Computed values

Compound	System	Theory	Remark	Result
amorphous Ta2O5 film surface with an areal OH density of 4.7/nm²	reaction O-[C5H13O2Si]* + Ru(EtCp)2 → O-Ru(EtCp)* + [C5H13O2Si]EtCp (Ru(EtCp)2 = bis(ethylcyclopentadienyl)ruthenium) at a full inhibitor layer of trimethoxy(propyl)silane (bound by Si(nPr)(OMe)3 + H* → SiC5H13O2* + CH4O; 1.6 per nm²), 1.27 nm² surface unit cell, gas-phase pressure of 10 Pa	transition-state theory on r²SCAN+rVV10	not checked against measurements; a higher saddle may lie on the way; from a constrained structure, not a true saddle; one patch of a glass that a learned potential made; the products lie above the transition state; the slab has a lower form; with estimated vibrations	log10 of the net rate per site in s⁻¹ at 150 °C, ignoring competing reactions -46.1; log10 of the net rate per site in s⁻¹ at 250 °C, ignoring competing reactions -36.5; log10 of the net rate per site in s⁻¹ at 350 °C, ignoring competing reactions -30.4
dehydrated a-SiO2 surface carrying free OH groups (1.4 per nm²) alongside strained, exposed Si atoms	O atom (in C2F3O2; bonded to C) of reacted CF3COOH (split into C2F3O2 (on Si) and H (on O)), adsorption density 0.69 nm⁻²	r²SCAN ΔSCF on r²SCAN+rVV10 geometries	its lab check passed, but had no case like this; one small patch, and a learned potential made the glass; the surface is metastable, as it has a lower form; other products may be lower	BE(O 1s) relative to E_vac of the surface prior to adsorption (single-line experimental calibration) 538.85 eV; O 1s binding energy shift relative to the substrate peak 0.68 eV; initial-state O 1s chemical shift referenced to the substrate signal 0.50 eV; final-state contribution to the O 1s core-level shift relative to the substrate peak 0.18 eV
clean copper (111) versus OH-terminated amorphous Al2O3 (7.2 OH/nm²)	initial uptake of trimethylaluminium after the inhibitor acetic acid (100 Pa; a full layer wherever it stays), precursor supplied at 10 Pa	transition-state theory on r²SCAN+rVV10 (no better than guessing on published processes)	this method missed its lab check on sticking probabilities; first steps on ideal surfaces, not a film's selectivity; one patch of a glass that a learned potential made; the slab has a lower form; this approach missed its lab check on selectivity; uptake on Al2O3 is rough; uptake on Cu(111) is rough	log10[uptake rate on Cu(111) / uptake rate on Al2O3] at 250 °C 2.4; log10[uptake rate on Cu(111) / uptake rate on Al2O3] at 350 °C 1.9
cleavage of chlorine from surface-bound SiClI2, with SiI2 and Cl both staying adsorbed, on Mo3Si(110) terminated by silicon	-	harmonic transition-state theory on r²SCAN+rVV10//rev-vdW-DF2	the same calculation in rev-vdW-DF2 missed its lab check on barriers	log10(k_f/s⁻¹) at 200 °C 5.3; log10(k_f/s⁻¹) at 300 °C 6.6; log10(k_f/s⁻¹) at 400 °C 7.5; log₁₀(k_−1/s⁻¹), reverse step, per site with θ = 1 for each reacting adsorbate, T = 300 °C 9.0
a-C:H with 36 at.% H (modeled as C96H54)	one NH3 molecule	PBE0-D3(BJ) on r²SCAN+rVV10 geometries	not checked against measurements; the glass is a bond-switching model; for the intact gas, which may also react with the glass	median of E_TS − E_gas for permeation over 5 cells (TS: highest point of the easiest path through the glass, gas: free-gas reference state) 1.51 eV; energy barrier for diffusion along the easiest path through the glass (highest point minus lowest-energy site, median of 5 supercells) 1.78 eV
dimer-reconstructed Si(100)-(2×1) surface with each dimer atom capped by one Cl	etch step (*Si)2(*SiCl)SiCl + H(g) → (*Si)2SiHCl + *SiCl• (H• breaking the Si-Si dimer bond), simulation cell with a 1.18 nm² cross-section parallel to the surface	HSE06-D3(BJ)//r²SCAN+rVV10 with a CCSD(T) cluster correction	not checked against measurements	E_ads before reaction (negative = bound) -0.01 eV; reaction energy referenced to the separated reactants -1.23 eV
gas-phase dissociative electron attachment e⁻ + Ir(EtCp) → Ir⁻ + EtCp	-	ωB97M-V//ωB97X-D3(BJ)	not checked against measurements	thermochemical threshold E_th(0 K) 1.51 eV
nickel diffusion along the Σ5 (210)[001] symmetric tilt grain boundary in fcc silver	-	r2SCAN	this method missed its lab check; may depend on the cell's width	energy penalty for Ni as an interstitial or interstitialcy relative to its most stable state there 0.13 eV
(Ba, Mo) co-doped monoclinic ZrO2 (P21/c) with 6.25% Ba and 6.25% Mo on the cation sites	relaxed lattice parameters and positions (zero stress), one Zr28Ba2Mo2O64 SQS, no configurational averaging	r2SCAN	not checked against measurements; the monoclinic phase is strongly distorted	shortest cell edge in the pseudocubic setting 5.195 Å; pseudocubic lattice parameter b_pc, with a_pc ≤ b_pc ≤ c_pc 5.219 Å; longest cell edge in the pseudocubic setting 5.467 Å
InP	point defect Y_{In}, charge state 0, defect concentration 1×10²⁰ cm⁻³, T = 300 K, within the RTA	HSE06 (partly with r²SCAN force constants) + T-matrix and Boltzmann transport	the same calculation in r2SCAN missed its lab check	phonon frequency at 50% cumulative lattice thermal conductivity 1.4 THz; cutoff phonon mean free path for 50% accumulation of κ_lat 250 nm
rock-salt GaN doped with 37.5 at.% Sc (cation basis)	relaxed lattice parameters and positions (zero stress), one Ga30Sc18N48 SQS, no configurational averaging	HSE06 on r²SCAN+rVV10 geometries	this method missed its lab check	calculated bandgap (counting any defect levels) 2.83 eV
Si2Cl6(ads) → 2 SiCl3(ads) on TaSi2(10-12) with Si termination	-	harmonic transition-state theory on RPBE//rev-vdW-DF2	a lower path, on which other bonds change too, may exist; DFT didn't follow the whole path; the reactant is unbound in this method, so this means little	log10(k_f/s⁻¹) at 200 °C -0.5; log10(k_f/s⁻¹) at 300 °C 1.8; log10(k_f/s⁻¹) at 400 °C 3.4
interstitial O in a stack of amorphous HfO2 and amorphous SiO2 between TiN(001) electrodes with 1.7 more O per nm²	2.0 Å from the electrode's outer plane at interface 2 (with the amorphous SiO2), 8.6×10¹³ per cm²	r2SCAN	one site in one model; not checked against measurements	E_f(E_F,electrode) relative to molecular O2 -2.55 eV
P21/c Hf0.5Zr0.5O2 with 12.5% of the cations replaced by Er, charge-balanced by O vacancies at 3.12% site concentration	relaxed lattice parameters and positions (zero stress), one Hf14Zr14Er4O62 SQS, no configurational averaging	r2SCAN	not checked against measurements	shortest cell edge in the pseudocubic setting 5.176 Å; pseudocubic lattice parameter b_pc, with a_pc ≤ b_pc ≤ c_pc 5.220 Å; longest cell edge in the pseudocubic setting 5.334 Å
8L MoS2 (AbA BcB CaC AbA BcB CaC AbA BcB stacking)	stacking sequence read from the bottom up, capital letters denote anions	LDA	not checked against measurements	interlayer gap d between layers 7 and 8 from the bottom, measured between facing atomic planes 2.894 Å
single Ti adatom on suspended graphene with one C vacancy, biaxially stretched by 6%	-	r²SCAN+rVV10	not checked against measurements; leaving the opening costs more	cross-layer diffusion barrier starting at the landing site 1.87 eV